| Formula | Space group | Functional | Result |
|---|---|---|---|
| In4SnSe2S6 | R3m | r2SCAN+rVV10 | volume 24.3 Å³/atom |
| AgNb2O6 | Pbcn | DFT-r2SCAN | lead of parallel spins over the best other order -8 meV per magnetic atom |
| Zn4GeTe5 | I-4 | r2SCAN+rVV10 | net magnetic moment 0.00 μB/atom |
| Ti2CrSi6 | C222 | DFT-r2SCAN | largest atomic moment 0.99 μB; magnetisation 0.00 T; size of the spin polarisation at Fermi level 0.00 %; lead of parallel spins over the best other order -22 meV per magnetic atom |